First-principles data

crystal  symmetry  measured  method  ρ [g cm⁻³]  formation energy with respect to competing phases [meV atom⁻¹]  cohesion energy [eV/atom]  density of states at the Fermi level [per eV per atom]
TiV2Co9  P-3m1, #164  -  r²SCAN  8.49  41  4.79  0.78
Ga2O  P-3m1, #164  Ga2O (phase not stated): density 4.77 g/cm³  r²SCAN  6.12  170  3.85  0.19